Calculated properties

LAK on r²SCAN geometries run on low-density a-InGaZnO₄ (ρ = 5.24 g/cm³), Zn atom (bonded to 4 O; 3.37 Å from the defect) at an O vacancy (charge 0; the missing O was bonded to 1 In, 1 Ga and 1 Zn; nearest metals Ga at 1.5 Å, In at 1.9 Å, Zn at 3.0 Å, Zn at 3.4 Å and Zn at 3.7 Å) (remark: such values missed their lab check; a learned potential made the glass) finished: QCC C_Q for Zn-67 = -15.6 MHz
transition-state theory on rev-vdW-DF2//r²SCAN+rVV10 run on amorphous WO₃ with 4.1 OH/nm² (model of the native oxide on W), reaction O-[C3H9Si]* + MoO2Cl2 → O-MoOCl2(O[C3H9Si])* at a full inhibitor layer of (dimethylamino)trimethylsilane (bound by SiMe3(NMe2) + H* → SiC3H9* + C2H7N; 2.7 per nm²), less one molecule per cell,, 1.46 nm² cell, gas at 10 Pa (remark: not checked against measurements; one patch of a glass that a learned potential made; with estimated vibrations) finished: log10 of the rate constant from the adsorbed state in s⁻¹ at 400 °C = 0.7
transition-state theory on optB88-vdW//r²SCAN+rVV10 run on bare Mo(110) surface, MoOCl4 adsorbed on a full inhibitor layer of butanal (bound by butanal → C4H7O* + ½ H2; 5.9 per nm²), 1.54 nm² cell (remark: not checked against measurements; each molecule is taken to wait as the bound ion; the adsorbed precursor is ionized, so this holds only at about one per cell; with estimated vibrations) finished: Arrhenius activation energy for molecular desorption (400 °C) = 1.76 eV, base-10 logarithm of the rate constant for desorption of the intact molecule in s⁻¹ at 250 °C = -0.5, base-10 logarithm of the rate constant for desorption of the intact molecule in s⁻¹ at 400 °C = 3.4, base-10 logarithm of the rate constant for desorption of the intact molecule in s⁻¹ at 550 °C = 5.8
ωB97M-V/C-PCM//B3LYP-D4 run on aqueous reaction SiH-NH + H2O (Si–N cleavage, assisted by H₃PO₄) at a corner of the Si3N4 model cage Si₄(NH)₆ with H termination of the other corners, 3 further explicit waters, etchant at 1 mol/L, associative path (remark: this method missed its lab check; in ωB97M-V/SMD it lies below a neighboring minimum, so is no barrier from that side) finished: ΔG(TS2, Si–N cleavage + H transfer) vs. separated reactants at 25 °C = 2.0 kJ/mol
PBEsol run on Ru-site Si at the commensurate RuAl(110)/TiN(111) heterointerface, N-terminated on the TiN side, one solute atom per 1.64 nm², matched at 13:21 surface cells, rotated by 11.3°, TiN strained by 1.7% and -1.2% (remark: the same calculation in r2SCAN missed its lab check; an idealized interface, with no sites tried inside the TiN) finished: Rice-Wang embrittlement energy per solute atom, signed negative for embrittlers and positive for cohesion enhancers, solute ending up on the TiN fracture surface = -0.89 eV
HSE06+rVV10 on r²SCAN+rVV10 geometries run on one Li atom on defect-free freestanding single-layer 1T-HfS₂ (remark: the same calculation in r2SCAN+rVV10 missed its lab check) finished: −ΔE_ads at the most stable site, relative to the free atom = 2.75 eV
r²SCAN run on amorphous In2O3, In atom (bonded to 5 O at 2.06 to 2.22 Å), defect-free, quenched sample 2 (remark: such values missed their lab check, which had only other elements; a learned potential made the glass) finished: C_Q(¹¹⁵In) = 231 MHz, quadrupolar asymmetry = 0.18
r²SCAN+rVV10//rev-vdW-DF2 run on solid Cu(hfac)2, molecular crystal, space group P-1, 1 formula unit per primitive cell (remark: the same calculation in rev-vdW-DF2 missed its lab check on differences between like compounds) finished: sublimation energy at 0 K without ZPE = 144.7 kJ/mol, ΔH_sub(298 K) = 138.9 kJ/mol
optB88-vdW//r²SCAN+rVV10 run on clean Si(100)-p(2×2) with buckled dimers, reaction SiH3Cl → SiH3* + Cl*, 1.18 nm² cell (remark: r2SCAN+rVV10 missed its lab check on barriers; a lower path may exist) finished: barrier height measured from the adsorbed state = 0.24 eV, energy of the transition state with respect to the separated reactants = -0.30 eV
HSE06 ΔSCF run on Si₀.₇₅Ge₀.₂₅(110)/SiO₂ heterostructure with the Si₀.₇₅Ge₀.₂₅ epitaxially strained to Si, Ge atom (bonded to 3 Si at 2.42 to 2.69 Å and 1 Ge at 2.48 Å; 2.0 Å from the defect's centre; 6.2 Å into the Si0.75Ge0.25 from the interface) at a Si vacancy (charge -1; spin moment 1 μB; 4.5 Å into the Si0.75Ge0.25 from the interface) in a stack (remark: atoms' shifts narrowly missed their lab check; one small model of the interface; the mean of any spin-split line) finished: Ge 2p core-level shift relative to the same atom in the defect-free structure = -0.20 eV
r²SCAN run on amorphous In-Ga oxide (In:Ga = 2:1), O atom (of a hydroxyl; neighbours Ga at 1.95 Å (which has 5 O), Ga at 2.03 Å (6 O), In at 2.32 Å (5 O); H at 0.994 Å; 0.99 Å from the defect) at interstitial H (charge +1; as a hydroxyl; nearest metals Ga at 2.5 Å, Ga at 2.6 Å, Ga at 2.6 Å, In at 2.8 Å and In at 2.9 Å) (remark: such values missed their lab check; a learned potential made the glass) finished: NQCC C_Q for ¹⁷O = -5.14 MHz, quadrupolar asymmetry = 0.81
B2GP-PLYP-D3(BJ)//ωB97X-D3(BJ) run on the gas-phase dissociative ionization e⁻ + SiHClBr → SiHBr⁺ + Cl + 2 e⁻ (remark: not checked against measurements) finished: thermochemical threshold E_th(0 K) = 12.22 eV
r²SCAN with HSE06 band edges run on rock-salt MgO, Pdᵢ, with the pure elements as reservoirs (remark: a lower state may be missing; not checked against measurements) finished: formation energy with the Fermi level at midgap = 9.70 eV, defect charge state q (E_F at midgap) = 0.00 e
r²SCAN+rVV10//rev-vdW-DF2 run on adsorbed cyclo[C(C(C)(CH₃))CHCHC(CH₂)CHCH] on the Ru(0001) surface (remark: the same calculation in rev-vdW-DF2 missed its lab check) finished: formation energy (reference species: CH₄(g), H₂(g)) = 8.03 eV
LAK with a full core hole on r²SCAN geometries run on amorphous phase of In-Ga-Zn-O with 1:2:1 cation stoichiometry, O atom (neighbours Zn at 1.87 Å (which has 3 O), Ga at 1.88 Å (5 O), Zn at 2.09 Å (4 O), In at 2.36 Å (6 O); 2.41 Å from the defect) at an O vacancy (charge +2; the missing O was bonded to 1 Ga and 3 Zn; nearest metals Zn at 2.2 Å, Zn at 2.4 Å, Ga at 2.7 Å, Zn at 2.9 Å and In at 3.5 Å) (remark: such values missed their lab check; a learned potential made the glass) finished: chemical shift of the O K absorption edge onset vs. the same atom with the defect absent = -0.02 eV, shift of the intensity-weighted mean energy of the O K-edge absorption vs. the same atom with the defect absent = -0.31 eV
rev-vdW-DF2 with HSE06 band edges run on monoclinic As2Se3 (space group P21/c), interstitial Ru, with the pure elements as reservoirs (remark: a lower state may be missing; not checked against measurements) finished: formation energy with the Fermi level at midgap = 1.03 eV, defect charge state q (E_F at midgap) = 1 e
optB88-vdW//r²SCAN+rVV10 run on amorphous Si3N4 with 4.3 NH2 and 4.3 NH per nm², tetrakis(dimethylamido)titanium adsorbed on a full inhibitor layer of acetylacetone (enol) (bound by Hacac + NH2* → C5H7O2* + NH3; 3.4 per nm²), less one molecule per cell,, 1.16 nm² cell (remark: not checked against measurements; one patch of a glass that a learned potential made; the slab has a lower form) finished: ΔE_ads for the molecularly adsorbed state (negative = stable) = -0.79 eV
HSE06 on r²SCAN geometries run on amorphous In-Ga-Zn oxide (In:Ga:Zn = 1:1:2), O atom (bonded to 3 In and 1 Zn at 2.02 to 2.17 Å), defect-free, quenched sample 2 (remark: such values missed their lab check; a learned potential made the glass) finished: NQCC C_Q for ¹⁷O = -1.13 MHz
r²SCAN ΔSCF run on a-HfO₂ with W(110) top and bottom electrodes, W atom (bonded to 1 O at 2.18 Å, 10 W at 2.65 to 3.22 Å and 1 Hf at 3.69 Å; in the electrode's outer plane) in a stack (remark: atoms' shifts narrowly missed their lab check; one small model of the interface; the stack has a lower, rebuilt form) finished: W 4f7/2 core-level binding energy referenced to E_F and calibrated against one experimental peak = 31.22 eV, E_B(W 4f) − mean E_B(W 4f, electrode interior) = 0.14 eV
harmonic transition-state theory on optB88-vdW//rev-vdW-DF2 run on decomposition of adsorbed Al(N(CH₃)₂)2I to adsorbed Al(N(CH₃)₂)2 and an adsorbed I atom on the Al-terminated (001) surface of θ-CuAl₂ (remark: the same calculation in rev-vdW-DF2 missed its lab check on barriers) finished: log10 k_f(200 °C) in s⁻¹ = 5.3, log10 k_f(300 °C) in s⁻¹ = 6.6, log10 k_f(400 °C) in s⁻¹ = 7.5, log10 of the reverse rate constant in s⁻¹ at 300 °C, per site at unit coverages = 8.4, log10 of the reactive sticking coefficient at 300 °C = 0.0
r²SCAN with semicore states run on a-GaZnO (Ga:Zn = 1:1), O atom (bonded to 3 Ga at 1.84 to 1.90 Å), defect-free, quenched sample 1 (remark: such values missed their lab check; a learned potential made the glass) finished: NQCC C_Q for ¹⁷O = 6.38 MHz
transition-state theory on optB88-vdW//r²SCAN+rVV10 run on amorphous HfO₂ surface bearing 6.7 OH groups per nm², dichlorobis(cyclopentadienyl)hafnium adsorbed on a full inhibitor layer of acetylacetone (enol) (bound by Hacac + OH* → C5H7O2* + H2O; 3.3 per nm²), less one molecule per cell,, 1.19 nm² cell (remark: not checked against measurements; one patch of a glass that a learned potential made; with estimated vibrations) finished: Arrhenius activation energy for molecular desorption (250 °C) = 0.73 eV, base-10 logarithm of the rate constant for desorption of the intact molecule in s⁻¹ at 150 °C = 8.9, base-10 logarithm of the rate constant for desorption of the intact molecule in s⁻¹ at 250 °C = 10.6, base-10 logarithm of the rate constant for desorption of the intact molecule in s⁻¹ at 350 °C = 11.7
r²SCAN run on InP (space group F-43m), Si on In's site at the P core of the 90° Shockley partial, Burgers vector 1/6⟨112⟩, line along ⟨110⟩, glide plane (111), core structure: glide set, with the double-period reconstruction, one defect per 16.7 Å of line finished: distance between Si and its closest neighboring atom at the core, charge +1 = 2.27 Å, Löwdin atomic charge of Si at the dislocation core (defect charge state +1) = 0.50 e, separation between the most favourable binding site and the centre of the dislocation core in charge state +1 = 6.5 Å, excess Voronoi cell volume in the defect-free core at its preferred segregation site (charge state +1) = -3.4 %
ωB97X-D3(BJ) run on gaseous NbF5(NH3), name: amminepentafluoroniobium finished: distance from the Nb centre to the nearest ligand F atom = 1.843 Å, longest Nb–F distance from the central atom to a ligand = 1.876 Å, r(Nb-N) = 2.325 Å, smallest fluorine–niobium–fluorine angle = 88 °, ∠(F–Nb–F)_max = 161 °, smallest F–Nb–N bond angle = 80 °
r²SCAN run on amorphous phase of In-Ga-Zn-O with 4:2:3 cation stoichiometry, O atom (bonded to 3 In and 1 Zn; 3.19 Å from the defect) at interstitial H (charge -1; as H on metal; nearest metals Zn at 1.7 Å, Zn at 1.8 Å, In at 2.4 Å, In at 3.2 Å and Ga at 3.2 Å) (remark: not checked against measurements; a learned potential made the glass; usually not the lowest form at this charge; includes a lasting rearrangement of the glass; without the cell's charged background, about 0.2 eV higher per unit of positive charge; with the core hole its sign may differ) finished: initial-state chemical shift of the O 1s binding energy from its mean in the defect-free film = 0.27 eV, initial-state contribution to the O 1s binding energy shift, referenced to the same atom with no defect present = 0.07 eV
RPBE//r²SCAN+rVV10 run on H-covered Si(001)-2×1, reaction SnH4(g) + H* → SnH3* + H2(g) (exchange with a surface group; the two bonds swap partners) at a surface Ge atom next to Si, 2.36 nm² cell (remark: not checked against measurements) finished: pre-reaction adsorption energy, negative when bound = 0.20 eV, energy change on going from the separated reactants to the separated products = -0.41 eV, product-complex energy relative to the separated reactants (products adsorbed, not yet desorbed) = -0.26 eV, desorption energy of the gaseous product = -0.15 eV
LDA run on wurtzite AlN alloyed with Mg and Hf at 8.33% and 8.33% of the cation sites, respectively, (0001) film at 0% biaxial strain, one quasi-random Al40Mg4Hf4N48 cell, single domain (remark: not checked against measurements) finished: piezoelectric coefficient e33 = 2.08 C/m², piezoelectric coefficient e31 = -0.73 C/m², piezoelectric coefficient e15 = -0.35 C/m², clamped-film piezoelectric coefficient e31,f = -1.60 C/m²
harmonic transition-state theory on rev-vdW-DF2 run on reaction Al(acac)(CH3)* → Al(acac)* + CH3* on Al/Rh-terminated RhAl(110), acac: acetylacetonate (remark: this method missed its lab check on barriers) finished: log10 k_f(200 °C) in s⁻¹ = 2.7, log10 k_f(300 °C) in s⁻¹ = 4.8, log10 k_f(400 °C) in s⁻¹ = 6.4, log10 of the reverse rate constant in s⁻¹ at 300 °C, per site at unit coverages = 5.7
transition-state theory on optB88-vdW//r²SCAN+rVV10 run on amorphous Al₂O₃ surface bearing 7.2 OH groups per nm², reaction [C6H6N]* + Mo(PhEt)2 → [C6H6N]Mo(PhEt)* + PhEt (Mo(PhEt)2 = bis(ethylbenzene)molybdenum) at a full inhibitor layer of aniline (bound by aniline + OH* → C6H6N* + H2O; 4.5 per nm²), 1.11 nm² cell, gas at 10 Pa (remark: not checked against measurements; crowded by its periodic images; from a constrained structure, not a true saddle; one patch of a glass that a learned potential made; the slab has a lower form; with estimated vibrations) finished: common logarithm of the net per-site reaction rate in s⁻¹ at 150 °C, competition from other reactions ignored = -41.6, common logarithm of the net per-site reaction rate in s⁻¹ at 250 °C, competition from other reactions ignored = -34.1, common logarithm of the net per-site reaction rate in s⁻¹ at 350 °C, competition from other reactions ignored = -29.0
ωB97M-V//ωB97X-D3(BJ) run on pre-reaction complex of the gas-phase insertion SiH₂Cl₂ + SiH₂ → SiH₂ClSiH₂Cl, singlet (remark: not checked against measurements) finished: enthalpy change from the free reactants at 298 K = -73.4 kJ/mol
r²SCAN run on amorphous phase of In-Ga-Zn-O with 1:3:6 cation stoichiometry, O atom (bonded to 3 Ga and 1 Zn; to 2 Ga and 1 Zn without the defect; 2.95 Å from the defect) at an O vacancy (charge 0; the missing O was bonded to 1 Ga and 3 Zn; nearest metals Zn at 1.5 Å, Zn at 1.6 Å, Zn at 1.9 Å, Ga at 2.6 Å and Zn at 3.1 Å) (remark: such values missed their lab check; a learned potential made the glass; includes a lasting rearrangement of the glass) finished: NQCC C_Q for ¹⁷O = -3.77 MHz, quadrupolar asymmetry = 0.42
LDA on r²SCAN+rVV10 geometries run on H⁺ bound to O at the 180° (010) domain wall in orthorhombic Pca2_1 ZrO₂, with the tetragonal pattern reversed and the polar layers in register, which is locally Pbca, charge +1, defect at (0.25, 0.25, 0.25) of the non-polar parent's cell, 4-fold O site, one defect per 54 Å² of wall, wall moving with oxygen crossing the cation plane (remark: not checked against measurements) finished: ΔE‡ for motion of the undefected domain wall, same area of wall = 0.690 eV